First-principles data

compound	space group	system	observed	method	remark	result
MgZn₃S₂Se₂	P3m1	-	-	SCAN	-	calculated min. direct gap 2.094 eV
ZrNb4N5	I4/mmm	-	-	DFT (LDA)	-	crystal density 8.333 g/cm^3; average nearest-neighbor distance 2.167 Å; cell length a 3.102 Å; lattice constant c 22.07 Å; Nb-site bond length averaged over the 6 nearest neighbours 2.204 Å
Na₃LiS₄	P3̄m1	-1.2% (0001) biaxial strain	-	DFT-PBEsol	-	(0001) out-of-plane strain 0.403 %
LiBiSe2	R-3m	-	-	DFT-PBEsol	-	calculated energy gap 0.90 eV
PbCdSeTe	R3m	uniaxial [0001] strain of +1.6%	-	AM05	-	atomic volume 28.0 Å^3/atom
HfZrSe₄	-	two-dimensional (2D) nanosheet, +1% uniaxial strain along the shortest lattice vector	-	DFT (LDA)	-	cell length a 3.732 Å; lattice constant b 6.370 Å; average nearest-neighbor distance 2.637 Å; thickness between the outermost atoms 3.118 Å; min. Se–1NN distance 2.629 Å; distance from selenium to the furthest atom in its first coordination sphere 2.656 Å
perovskite BaZrS3	Pnma	+3% biaxial strain in the (100) plane	-	DFT (r2SCAN)	-	distance from barium to the furthest atom in its first coordination sphere 3.447 Å; (100) out-of-plane strain -3.439 %
CuZr₂	I4/mmm	-	a = 3.22, c = 11.183 Å (C11b)	DFT (LDA)	-	cell length a 3.164 Å; lattice constant c 10.92 Å; crystal density 7.473 g/cm^3; average nearest-neighbor distance 2.793 Å
Ge₂ZrTiO₆	Pmm2	-	-	hybrid DFT (HSE06)	-	calculated min. direct gap 3.827 eV
monoclinic NiP₂	C2/c	-	-	DFT-PBEsol	doubtful	Hill shear modulus 72.48 GPa; polycrystalline Young's modulus (Hill) 184.3 GPa; νH 0.272; polycrystalline P-wave velocity 7.009 km/s; transverse acoustic velocity vT in polycrystalline form 3.925 km/s; Debye temperature (elastic) 537.2 K
SnSSe	I212121	-	-	DFT (LDA)	doubtful: it relaxed to a cell whose proportions differ from the given one's by over 8%	atomic volume 27.0 Å^3/atom
Ag₃Zn₃Sn₂	Pmm2	-	-	DFT-PBE	-	cell length a 4.496 Å; lattice constant b 5.966 Å; lattice constant c 5.816 Å; crystal density 8.061 g/cm^3; average nearest-neighbor distance 2.834 Å
cubic BaPbO₃	Pm3̄m	-	-	vdW-DF	-	E_f -1.85 eV per atom
W6RhPt	P4/mmm	-	-	DFT-PBEsol	-	crystal density 19.06 g/cm^3; average nearest-neighbor distance 2.777 Å; cell length a 3.937 Å; lattice constant c 7.876 Å; Rh-site bond length averaged over the 12 nearest neighbours 2.778 Å
HfSnS₂Se₂	P3m1	+1.5% (0001) biaxial strain	-	PET-OMat-S+D3(BJ) (machine-learned potential)	-	atomic volume 24.0 Å^3/atom
Li₂CaSnO₄	P3̄m1	-	-	DFT (r2SCAN)	doubtful	density of electronic states g(E) within roughly 0.2 eV on either side of the Fermi level 0.140 states/eV per atom
Mn2BiBr	P3m1	on the lattice of Mn2BiCl	-	RPBE	-	magnetic moment 0.00 μB per atom
Pb₄SnS₅	I4/mmm	-	-	LAK	doubtful: it includes the strain energy of another functional's geometry	E_f -0.63 eV per atom
CuPt-ordered Ga₂PAs	-	-	-	DFT-PBE	-	atomic volume 22.3 Å^3/atom
NbWC	P3m1	uniaxial [112̄0] strain of -1%	-	DFT-PBEsol	-	density of electronic states g(E) within roughly 0.2 eV on either side of the Fermi level 0.360 states/eV per atom; average Fermi velocity 6.365 10⁵ m/s; strain energy 1.839 meV/atom; axial stress under uniaxial loading (tensile positive) -4.334 GPa
MgCdS₂	P3m1	-	-	DFT-PBE	-	crystal density 3.395 g/cm^3; average nearest-neighbor distance 2.495 Å; cell length a 4.123 Å; lattice constant c 6.672 Å; S-site bond length averaged over the 4 nearest neighbours 2.518 Å
Li3Sb	Fm-3m	+2.4% biaxial strain in the (111) plane	-	DFT-PBE	-	lowest zone-center optical phonon frequency (negative if imaginary) 140.3 cm-1; average electronic part of the relative permittivity 10.34; long-wavelength index of refraction (isotropic average) 3.215
CsRbSnCl₆	F4̄3m	-	-	DFT-PBEsol	-	cell length a 10.22 Å; crystal density 3.417 g/cm^3; average nearest-neighbor distance 2.708 Å
SrBaHf₂O₆	P4/mmm	-0.8% (110) biaxial strain	-	DFT-PBE	-	lowest zone-center optical phonon frequency (negative if imaginary) 34.55 cm-1